Simulation summary

The reaction CdBr* + F* + SiBr4(g) → CdBr2* + SiFBr3(g) at a top Cd atom (originally bonded to 7 F) on CdF2(111) surface (1.50 nm² cell) was studied in rev-vdW-DF2//r2SCAN+rVV10 (remark: not checked against measurements), where its energy of reaction for ligand uptake equals -1.39 eV. Within rev-vdW-DF2//r2SCAN+rVV10, the reaction Zn* + Cl* + HI(g) → ZnI* + HCl(g) at a top Zn atom (originally bonded to 4 Cl) on δ-ZnCl2(100) surface (1.82 nm² cell) (remark: not checked against measurements) is found to have an energy of reaction for ligand uptake of -0.25 eV. The reaction Fe* + pyridine(g) → Fe(py)* (py = pyridine) at a top Fe atom (originally bonded to 5 Cl) on FeCl2(10-14) surface (1.50 nm² cell) was studied in RPBE//r2SCAN+rVV10 (remark: not checked against measurements; its electronic state is in doubt), where its energy of reaction for ligand uptake equals -0.51 eV. The reaction Al(SCH3)2* + F* + CH3SH(g) → Al(SCH3)3* + HF(g) at a top Al atom (originally bonded to 3 O and 3 F) on fluorinated α-Al2O3(0001), with 15.3 F per nm² (1.37 nm² cell) was studied in ωB97M-V//r2SCAN+rVV10 (remark: not checked against measurements; a state may be metastable), where its energy of reaction for ligand uptake equals 2.05 eV. The reaction ZrH3* + F* + H2(g) → ZrH4* + HF(g) at a top Zr atom (originally bonded to 6 F) on β-ZrF4(-111) (1.80 nm² cell) was studied in HSE06-D3(BJ)//r2SCAN+rVV10 (remark: not checked against measurements), where its energy of reaction for ligand uptake equals 1.31 eV. Within HSE06-D3(BJ)//r2SCAN+rVV10, the reaction Zr* + F* + CH4(g) → Zr(CH3)* + HF(g) at a top Zr atom (originally bonded to 6 F; already out on the surface, 6.4 Å from its lattice site) on fluorinated m-ZrO2(-111) with 18.0 F/nm² (in a rebuilt form of the surface, 1.33 nm² cell) (remark: not checked against measurements; includes a rearrangement of the surface; the surface has many rebuilt forms, and lower ones may exist; the surface is metastable, as it has a lower form) is found to have an energy of reaction for ligand uptake of 2.52 eV. Within RPBE//r2SCAN+rVV10, the reaction Al(tfac)* + F* + Htfac(g) → Al(tfac)2* + HF(g) (tfac = trifluoroacetylacetonate) at a top Al atom (originally bonded to 6 F) on α-AlF3(01-12) at its sixfold site (1.92 nm² cell) (remark: not checked against measurements; a state may be metastable) is found to have an energy of reaction for ligand uptake of 1.80 eV. Within HSE06-D3(BJ)//r2SCAN+rVV10, the reaction InCl3(N2H4)* + N2H4(g) → InCl3(N2H4)2* at a top In atom (originally bonded to 5 O) on clean In2O3(111) surface of the bixbyite phase (1.78 nm² cell) (remark: not checked against measurements; a state may be metastable) is found to have an energy of reaction for ligand uptake of -1.55 eV. Within r2SCAN+rVV10, the reaction La(CF3COO)2* + F* + CF3COOH(g) → La(CF3COO)3* + HF(g) at a top La atom (originally bonded to 9 F) on LaF3(0001) surface (1.33 nm² cell) (remark: not checked against measurements) is found to have an energy of reaction for ligand uptake of -0.31 eV. Within HSE06-D3(BJ)//r2SCAN+rVV10, the reaction Cu(CO)* + CO(g) → Cu(CO)2* at a top Cu atom (originally bonded to 3 Br) on CuBr(110) (1.78 nm² cell) (remark: not checked against measurements; a state may be metastable; the whole slab distorted, so it may not be the real surface) is found to have an energy of reaction for ligand uptake of 0.05 eV. The reaction Zr(C2H5)2* + F* + C2H6(g) → Zr(C2H5)3* + HF(g) at a top Zr atom (originally bonded to 6 F) on ZrF4 (amorphous) (1.39 nm² cell) was studied in r2SCAN+rVV10 (remark: not checked against measurements; one site of one small amorphous model), where its energy of reaction for ligand uptake equals 2.84 eV. Within rev-vdW-DF2//r2SCAN+rVV10, the reaction Sn(HCOO)3* + F* + HCOOH(g) → Sn(HCOO)4* + HF(g) at a top Sn atom (originally bonded to 5 O and 1 F) on fluorinated (110) surface of rutile SnO2 bearing 9.3 F atoms per nm² (1.29 nm² cell) (remark: not checked against measurements; a state may be metastable; sensitive to the slab's thickness) is found to have an energy of reaction for ligand uptake of 1.27 eV. Within ωB97M-V//r2SCAN+rVV10, the reaction Ti(dmae)2* + Hdmae(g) → Ti(dmae)3* + H* (on O) (dmae = 2-dimethylaminoethoxide) at a top Ti atom (originally bonded to 5 O) on pristine anatase TiO2(101) (1.55 nm² cell) (remark: not checked against measurements; a state may be metastable; crowded by its periodic images) is found to have an energy of reaction for ligand uptake of -0.58 eV. Within HSE06-D3(BJ)//r2SCAN+rVV10, the reaction YBr2* + F* + SiBr4(g) → YBr3* + SiFBr3(g) at a top Y atom (originally bonded to 8 F) on YF3(010) surface (1.66 nm² cell) (remark: not checked against measurements) is found to have an energy of reaction for ligand uptake of -0.46 eV. The reaction Ga(CF3COO)2* + F* + CF3COOH(g) → Ga(CF3COO)3* + HF(g) at a top Ga atom (originally bonded to 5 F) on fivefold-coordinated site on GaF3(01-12) (2.01 nm² cell) was studied in HSE06-D3(BJ)//r2SCAN+rVV10 (remark: not checked against measurements; a state may be metastable), where its energy of reaction for ligand uptake equals 0.84 eV. The reaction Sc* + TMEDA(g) → Sc(TMEDA)* (TMEDA = tetramethylethylenediamine) at a top Sc atom (originally bonded to 6 F) on ScF3(100) at its sixfold site (1.62 nm² cell) was studied in ωB97M-V//r2SCAN+rVV10 (remark: not checked against measurements), where its energy of reaction for ligand uptake equals -2.69 eV. Within rev-vdW-DF2//r2SCAN+rVV10, the reaction Hf(CH3COO)3* + Cl* + CH3COOH(g) → Hf(CH3COO)4* + HCl(g) at a top Hf atom (originally bonded to 4 O and 3 Cl) on chlorinated m-HfO2(-111) with 9.2 Cl/nm² (1.31 nm² cell) (remark: not checked against measurements; includes the strain of a crowded layer; may include a rearrangement of the surface) is found to have an energy of reaction for ligand uptake of -0.23 eV. Within RPBE//r2SCAN+rVV10, the reaction Ga(OiPr)* + iPrOH(g) → Ga(OiPr)2* + H* (on O) at a top Ga atom (originally bonded to 3 O) on unmodified β-Ga2O3(010) surface (1.37 nm² cell) (remark: not checked against measurements; a state may be metastable; the surface is metastable, as it has a lower form) is found to have an energy of reaction for ligand uptake of -0.45 eV. Within ωB97M-V//r2SCAN+rVV10, the reaction Y(HCOO)2* + F* + HCOOH(g) → Y(HCOO)3* + HF(g) at a top Y atom (originally bonded to 3 O and 3 F) on fluorinated bixbyite Y2O3(111), with 3.1 F per nm² (1.94 nm² cell) (remark: not checked against measurements; a state may be metastable) is found to have an energy of reaction for ligand uptake of 0.11 eV. Within RPBE//r2SCAN+rVV10, the reaction Zn(PMe3)* + PMe3(g) → Zn(PMe3)2* at a top Zn atom (originally bonded to 5 F) on ZnF2(110) surface (1.65 nm² cell) (remark: not checked against measurements; a state may be metastable) is found to have an energy of reaction for ligand uptake of 0.00 eV. The reaction Mg(dmae)* + Cl* + Hdmae(g) → Mg(dmae)2* + HCl(g) (dmae = 2-dimethylaminoethoxide) at a top Mg atom (originally bonded to 5 Cl) on MgCl2(10-14) surface (1.56 nm² cell) was studied in HSE06-D3(BJ)//r2SCAN+rVV10 (remark: not checked against measurements), where its energy of reaction for ligand uptake equals -0.32 eV. The reaction Ni(C2H5)* + Cl* + C2H6(g) → Ni(C2H5)2* + HCl(g) at the added Ni atom (originally bonded to 4 Cl) on NiCl2(10-14) with an extra NiCl2 formula unit (1.44 nm² cell) was studied in r2SCAN+rVV10 (remark: not checked against measurements), where its energy of reaction for ligand uptake equals 1.68 eV. Within rev-vdW-DF2//r2SCAN+rVV10, the reaction Hf* + F* + CH3OH(g) → Hf(OCH3)* + HF(g) at a top Hf atom (originally bonded to 6 F) on HfF4(-111) (1.78 nm² cell) (remark: not checked against measurements) is found to have an energy of reaction for ligand uptake of 0.03 eV. The reaction Ga* + Cl* + Hacnac(g) → Ga(acnac)* + HCl(g) (acnac = 4-iminopent-2-en-2-olate) at a top Ga atom (originally bonded to 3 N and 2 Cl) on GaN(0001) with three Cl for every four top Ga atoms (1.05 nm² cell) was studied in rev-vdW-DF2//r2SCAN+rVV10 (remark: not checked against measurements; the polar slab has an unscreened field), where its energy of reaction for ligand uptake equals 0.18 eV. Within RPBE//r2SCAN+rVV10, the reaction Mg(OiPr)* + iPrOH(g) → Mg(OiPr)2* + H* (on O) at a top Mg atom (originally bonded to 5 O) on bare MgO(100) surface (1.41 nm² cell) (remark: not checked against measurements; a state may be metastable) is found to have an energy of reaction for ligand uptake of -0.58 eV. The reaction Mn(THF)* + THF(g) → Mn(THF)2* at a top Mn atom (originally bonded to 5 Cl) on MnCl2(10-14) (1.58 nm² cell) was studied in RPBE//r2SCAN+rVV10 (remark: not checked against measurements; a state may be metastable), where its energy of reaction for ligand uptake equals 0.55 eV. Within HSE06-D3(BJ)//r2SCAN+rVV10, the reaction Cu* + PMe3(g) → Cu(PMe3)* at a top Cu atom (originally bonded to 3 Cl) on CuCl(110) surface (1.60 nm² cell) (remark: not checked against measurements; the whole slab distorted, so it may not be the real surface) is found to have an energy of reaction for ligand uptake of -1.58 eV. The reaction Pd* + N2H4(g) → Pd(N2H4)* at a top Pd atom (originally bonded to 4 Cl) on α-PdCl2 (110) surface (1.55 nm² cell) was studied in rev-vdW-DF2//r2SCAN+rVV10 (remark: not checked against measurements), where its energy of reaction for ligand uptake equals -0.72 eV. Within rev-vdW-DF2//r2SCAN+rVV10, the reaction Co* + Cl* + H2O(g) → Co(OH)* + HCl(g) at a top Co atom (originally bonded to 5 Cl) on CoCl2(10-14) surface (1.49 nm² cell) (remark: not checked against measurements) is found to have an energy of reaction for ligand uptake of 0.43 eV. Within rev-vdW-DF2//r2SCAN+rVV10, the reaction Fe* + CH3COOH(g) → Fe(CH3COO)* + 0.5 H2(g) at the added Fe atom (originally bonded to 4 Fe) on Fe(110) with an adatom (1.44 nm² cell) (remark: not checked against measurements; a state may be metastable) is found to have an energy of reaction for ligand uptake of -1.70 eV. The reaction Sn(THF)* + THF(g) → Sn(THF)2* at a top Sn atom (originally bonded to 6 F) on SnF4(001) surface (1.65 nm² cell) was studied in r2SCAN+rVV10 (remark: not checked against measurements; a state may be metastable), where its energy of reaction for ligand uptake equals -0.45 eV. The reaction Li* + THF(g) → Li(THF)* at a top Li atom (originally bonded to 5 F) on LiF(100) surface (1.18 nm² cell) was studied in rev-vdW-DF2//r2SCAN+rVV10 (remark: not checked against measurements), where its energy of reaction for ligand uptake equals -0.46 eV.